DFT results

Crystal, Space group, Case, Theory, Magnetic moment [μ_B/atom]
Co₂NiGa, P4/mmm, constrained to the Pt₂NiGa lattice, SCAN, 0.85